| compound | symmetry | system | functional | remark | result | measured |
|---|---|---|---|---|---|---|
| Al2SiO5 | #58 | cadmium-on-aluminum substitution (5-fold site), 1-in-8 replacement | r2SCAN+rVV10 | - | M_tot per cell 1 Bohr magnetons; largest local spin magnetic moment μ_spin 0.189 Bohr magnetons | - |
| AuCu5Sn6 | #162 | (11-20) slab, 3.6 Å thick layer | r2SCAN | - | surface energy 0.7 J/m^2 | - |
| Ta3NbO10 | Cm | N substituting for O (site 8 of 8), 5% N | LAK | - | M_tot per cell 1 Bohr magnetons; largest local spin magnetic moment μ_spin 0.566 Bohr magnetons | - |
| LaPtSiGe | #38 | - | BLYP | - | electronic density of states near the Fermi level (within about 0.4 eV) 0.382 states/eV per atom | - |
| Pt6Pd2B | #225 | aluminum-on-platinum substitution, 1-in-24 replacement | HSE06 | doubtful: it includes the strain energy of another functional's geometry | substitution energy E_sub -3.0 eV | - |
| Sr2CaMgCl8 | #71 | - | HSE06 | - | average bond length from Mg to its 6 closest atoms 2.562 Å | - |
| Y2Rh3Au | #166 | nickel-on-gold substitution, 1-in-4 replacement | r2SCAN | - | electronic density of states near the Fermi level (within about 0.4 eV) 0.733 states/eV per atom | - |
| Ag9Cu | #83 | (110) slab, 4.5 Å thick layer | HSE06 | - | computed electronic band gap 0.0 eV | - |
| Sc3As2S | - | film, in (010) orientation,, thickness ~8 Å, La replacing the outermost Sc atoms | HSE06 | - | computed electronic band gap 0.0 eV | - |
| α-LiBi | - | tin-on-bismuth substitution, 1-in-16 replacement | AM05 | doubtful: it includes the strain energy of another functional's geometry | substitution energy E_sub 0.2 eV | - |
| Sc2In2GaN5 | #71 | - | HSE06 | - | unit-cell parameter a 3.170 Å; b lattice parameter 4.548 Å; lattice constant c 15.87 Å; mass density 6.668 g/cm³; mean nearest-neighbour distance 2.209 Å; shortest interatomic distance 2.144 Å | - |
| Sn5SSe4 | C2/m | (100) surface, 12.1 Å film | LDA | doubtful: the cells may differ in a second way, such as a distortion that only some of them made, so their differences needn't come from the stated change | ionization potential 5.0 eV | - |
| CoPd4Pt4 | #8 | - | PBEsol | - | magnetic moment per atom 0.5 μB/atom | - |
| Nb9SeS8 | Cc | middle pair | SCAN+rVV10 | doubtful: it includes the strain energy of another functional's geometry | pair interaction energy (negative = attractive) 0.029 eV | - |
| FeNiCu2 | #99 | - | PET-OMat-S (machine-learned potential) | - | bulk modulus B0 151 GPa | - |
| CaTl2Br4 | #12 | (100) slab, 12.2 Å thick layer | GAM | - | electron affinity (EA) 2.7 eV | - |
| hexagonal perovskite Ba5Ta4O15 | - | - | HSE06 | - | computed largest energy gap near the Fermi level 4.589 eV; computed gap between the highest occupied and lowest unoccupied levels 4.589 eV | band gap 3.9 eV (layered perovskite type, powder) |
| CdSnWO6 | #102 | neutral vacancy on the cadmium sublattice, supercell size: 36 atoms | optPBE-vdW | doubtful: the cell isn't fully relaxed | M_tot per cell 1.35 Bohr magnetons; largest local spin magnetic moment μ_spin 0.153 Bohr magnetons | - |
| D022 tantalum trialuminide | - | ruthenium-on-aluminum substitution (site 1 of 2), 1-in-27 replacement | HSE06 | - | electronic density of states near the Fermi level (within about 0.4 eV) 0.236 states/eV per atom | - |
| Pd13Sn2 | #2 | neutral antisite palladium on the tin sublattice, supercell size: 30 atoms | HSE06 | - | electronic density of states near the Fermi level (within about 0.4 eV) 0.875 states/eV per atom | - |
| L12 VRh3 | - | - | LDA | - | electronic density of states near the Fermi level (within about 0.4 eV) 0.727 states/eV per atom | - |
| Au4Zn3In | P4/mmm | neutral Au vacancy, 32-atom cell, from the pure elements | PBEsol | - | formation energy 0.4 eV | - |
| Y6MnAs2 | #189 | (10-10) slab, 6.7 Å thick layer | r2SCAN | doubtful | near-EF spin polarization 9.07 % | - |
| TaSe2H | #160 | - | r2SCAN+D3(BJ) | - | unit-cell parameter a 3.420 Å; lattice constant c 19.98 Å | - |
| Cd4HgSe2Te3 | #160 | - | r2SCAN+D3(BJ) | - | CBM effective mass 0.05 m_e | - |
| SrNiCuSi | #187 | (11-20) slab, 10.1 Å thick layer | GAM | doubtful: it includes the strain energy of another functional's geometry | surface energy 1.1 J/m^2 | - |
| LaNiAl4Ge2 | #166 | (10-10) slab, 3.6 Å thick layer | HSE06 | - | electronic density of states near the Fermi level (within about 0.2 eV) 0.483 states/eV per atom | - |
| ordered Ge0.5Si0.5O2 | #47 | neutral vacancy on the silicon sublattice (site 2 of 2), supercell size: 48 atoms | PBEsol+SOC | doubtful: the moment doesn't fit the electron count, so bands are partly filled on this k-mesh | M_tot per cell 3.419 Bohr magnetons; largest local spin magnetic moment μ_spin 0.372 Bohr magnetons; max. abs. orbital moment on a single atom 0.001 Bohr magnetons | - |
| AgCd2AlS4 | #121 | mercury-on-aluminum substitution, 1-in-4 replacement | r2SCAN | - | substitution energy E_sub 4.0 eV | - |
| PtAu2Zn | #123 | - | HSE06 | - | electronic density of states near the Fermi level (within about 0.4 eV) 0.147 states/eV per atom | - |
| PdNiGe | P4/nmm | Mo substituting for Pd, 25% Mo | AM05 | - | electronic density of states near the Fermi level (within about 0.4 eV) 0.641 states/eV per atom | - |
| Ba5Ge2Bi | #69 | - | TM | - | electronic density of states near the Fermi level (within about 0.4 eV) 0.540 states/eV per atom | - |